Computed values

crystal & space group & method & result \\
\hline
Li2AgGa3 & I41/amd & r2SCAN & integrated solar absorptance A_sol of an optically flat surface 30 %; Q_LSP (−ε′/ε″) at 300 nm 1.53; R at 300 nm 73 %; daylight transmittance at a film thickness of 10 nm 16 %; ΔR between polarizations at 300 nm 6 points \\
Mg6PdAl2 & P-62m & r2SCAN & integrated solar absorptance A_sol of an optically flat surface 20 %; Q_LSP (−ε′/ε″) at 532 nm 1.42; R at 532 nm 80 %; daylight transmittance at a film thickness of 10 nm 16 % \\
MoRhB & Pnma & r2SCAN & integrated solar absorptance A_sol of an optically flat surface 39 %; Q_LSP (−ε′/ε″) at 250 nm 0.14; R at 250 nm 49 %; daylight transmittance at a film thickness of 10 nm 11 %; ΔR between polarizations at 250 nm 9 points; ratio of the two largest principal plasma energies (smaller/larger) 0.99 \\
Ba3Sn4F2 & I4/mmm & r2SCAN+rVV10 & integrated solar absorptance A_sol of an optically flat surface 35 %; Q_LSP (−ε′/ε″) at 633 nm 1.20; R at 633 nm 66 %; daylight transmittance at a film thickness of 10 nm 62 %; ΔR between polarizations at 633 nm 53 points \\
NaTa4O6 & P4/mmm & r2SCAN+rVV10 & integrated solar absorptance A_sol of an optically flat surface 63 %; Q_LSP (−ε′/ε″) at 633 nm 0.00; R at 633 nm 36 %; daylight transmittance at a film thickness of 10 nm 41 %; ΔR between polarizations at 633 nm 2 points; ratio of the two largest principal plasma energies (smaller/larger) 1 \\
Mg3NiZnSn3 & Cm & r2SCAN & integrated solar absorptance A_sol of an optically flat surface 36 %; Q_LSP (−ε′/ε″) at 633 nm 0.16; R at 633 nm 44 %; daylight transmittance at a film thickness of 10 nm 36 %; ΔR between polarizations at 633 nm 9 points; color coordinate difference a* − b* 19 \\
NaSc4Se5 & R-3m & r2SCAN+rVV10 & integrated solar absorptance A_sol of an optically flat surface 62 %; Q_LSP (−ε′/ε″) at 633 nm 0.00; R at 633 nm 15 %; daylight transmittance at a film thickness of 200 nm 4 %; ΔR between polarizations at 633 nm 6 points \\
Sr4Cu4Cd & P-3m1 & r2SCAN & integrated solar absorptance A_sol of an optically flat surface 33 %; Q_LSP (−ε′/ε″) at 555 nm 1.16; R at 555 nm 60 %; daylight transmittance at a film thickness of 10 nm 56 %; ΔR between polarizations at 555 nm 27 points; ratio of the two largest principal plasma energies (smaller/larger) 1 \\
CaMg4In5 & P4/m & r2SCAN & integrated solar absorptance A_sol of an optically flat surface 20 %; Q_LSP (−ε′/ε″) at 532 nm 1.15; R at 532 nm 76 %; daylight transmittance at a film thickness of 10 nm 18 %; ΔR between polarizations at 532 nm 9 points \\
spinel CuRh2S4 & Fd-3m & r2SCAN & integrated solar absorptance A_sol of an optically flat surface 60 %; daylight transmittance at a film thickness of 200 nm 0.0 %; ratio of the two largest principal plasma energies (smaller/larger) 1 \\
BaZnBi2 & I4/mmm & r2SCAN+rVV10 & integrated solar absorptance A_sol of an optically flat surface 51 %; Q_LSP (−ε′/ε″) at 555 nm 0.00; R at 555 nm 37 %; daylight transmittance at a film thickness of 10 nm 34 %; ΔR between polarizations at 555 nm 6 points \\
BaRh2P2 & I4/mmm & r2SCAN & integrated solar absorptance A_sol of an optically flat surface 53 %; Q_LSP (−ε′/ε″) at 633 nm 0.00; R at 633 nm 39 %; daylight transmission through a film of thickness 10 nm 42 % \\
SrGaSi & P-6m2 & r2SCAN & integrated solar absorptance A_sol of an optically flat surface 57 %; Q_LSP (−ε′/ε″) at 555 nm 0.00; R at 555 nm 36 %; daylight transmittance at a film thickness of 10 nm 37 %; ΔR between polarizations at 555 nm 19 points; ratio of the two largest principal plasma energies (smaller/larger) 1 \\
BaGe3 & P63/mmc & r2SCAN & integrated solar absorptance A_sol of an optically flat surface 47 %; Q_LSP (−ε′/ε″) at 800 nm 0.38; R at 800 nm 50 %; daylight transmittance at a film thickness of 10 nm 39 % \\
ThHSe & P4/nmm & r2SCAN+rVV10 & integrated solar absorptance A_sol of an optically flat surface 59 %; Q_LSP (−ε′/ε″) at 1064 nm 0.87; R at 1064 nm 62 %; daylight transmittance at a film thickness of 10 nm 73 %; ΔR between polarizations at 1064 nm 20 points; ratio of the two largest principal plasma energies (smaller/larger) 1 \\
Th2Se4SCl & Pmm2 & r2SCAN+rVV10 & integrated solar absorptance A_sol of an optically flat surface 61 %; Q_LSP (−ε′/ε″) at 633 nm 0.00; R at 633 nm 39 % \\
CaPtSb & Pnma & r2SCAN & integrated solar absorptance A_sol of an optically flat surface 53 %; Q_LSP (−ε′/ε″) at 633 nm 0.00; R at 633 nm 35 %; daylight transmittance at a film thickness of 10 nm 38 %; ΔR between polarizations at 633 nm 11 points; ratio of the two largest principal plasma energies (smaller/larger) 0.77 \\
LuMg2Ni & Cmcm & r2SCAN & integrated solar absorptance A_sol of an optically flat surface 28 %; Q_LSP (−ε′/ε″) at 633 nm 0.79; R at 633 nm 71 %; daylight transmittance at a film thickness of 10 nm 24 %; ΔR between polarizations at 633 nm 11 points; ⟨ε_2^inter⟩ (λ = 800–2500 nm) 51.5 \\
SrMg2In & Cmcm & r2SCAN & integrated solar absorptance A_sol of an optically flat surface 37 %; Q_LSP (−ε′/ε″) at 300 nm 1.11; R at 300 nm 63 %; daylight transmittance at a film thickness of 10 nm 18 % \\
Pd2GaSb & Pmn21 & r2SCAN & integrated solar absorptance A_sol of an optically flat surface 33 %; Q_LSP (−ε′/ε″) at 633 nm 0.60; R at 633 nm 68 %; daylight transmittance at a film thickness of 10 nm 23 %; ΔR between polarizations at 633 nm 11 points; ⟨ε_2^inter⟩ (λ = 800–2500 nm) 52.6 \\
CaIrSn2 & Cmcm & r2SCAN & integrated solar absorptance A_sol of an optically flat surface 48 %; Q_LSP (−ε′/ε″) at 633 nm 0.00; R at 633 nm 45 %; daylight transmittance at a film thickness of 10 nm 29 %; ΔR between polarizations at 633 nm 10 points; ⟨ε_2^inter⟩ (λ = 800–2500 nm) 22.3 \\
NbPd2 & Immm & r2SCAN & integrated solar absorptance A_sol of an optically flat surface 40 %; Q_LSP (−ε′/ε″) at 633 nm 0.00; R at 633 nm 56 %; daylight transmittance at a film thickness of 10 nm 20 %; ΔR between polarizations at 633 nm 11 points; ratio of the two largest principal plasma energies (smaller/larger) 0.86 \\
HfNi2Si2 & I4/mmm & r2SCAN & integrated solar absorptance A_sol of an optically flat surface 45 %; Q_LSP (−ε′/ε″) at 633 nm 0.00; R at 633 nm 42 %; ΔR between polarizations at 633 nm 7 points; ratio of the two largest principal plasma energies (smaller/larger) 0.71 \\
BaPt2Al2 & I4/mmm & r2SCAN & integrated solar absorptance A_sol of an optically flat surface 33 %; Q_LSP (−ε′/ε″) at 633 nm 1.03; R at 633 nm 73 %; daylight transmittance at a film thickness of 10 nm 33 % \\